Task: estimate the TM result for phosphorus substituting for sulfur (P_S) in stannite Ag2CdSnS4 (1 of 16 replaced) (remark: doubtful: it includes the strain energy of another functional's geometry).
Answer: substitution energy 1.52 eV